Computed values

PBEsol gives an interstitial Cu atom (Cu(i)) in sapphire (Al2O3) (charge state +2, 1 unpaired electron) (remark: sensitive to a small gap between the defect's levels) an on-site IFC of Cu (softest axis) of 13.2 eV/Å², an intermediate principal value of the onsite force-constant tensor Φ_ii of the copper atom of 18.3 eV/Å² and a largest eigenvalue of the on-site force-constant matrix of Cu of 27.4 eV/Å².